First-principles data

[DFT (PBEsol)] GeSi7 (R3): cell volume per atom = 18.3 Å3/atom
[PET-OMAD-S+D3(BJ) (machine-learned potential)] Hg2Cl3I (Pmm2): cell volume per atom = 27.4 Å3/atom
[TM] HfFeIrAl (F-43m): cell volume per atom = 14.3 Å3/atom
[DFT (PBEsol)] CdO16W4Zn3 (P2): cell volume per atom = 11.3 Å3/atom